r2SCAN+SOC gives Ag2GeTe2S in Cmc21 a mixing energy relative to Ag2GeS3 and Ag2GeTe3 in the Cmc21 structure of 33.4 meV atom⁻¹.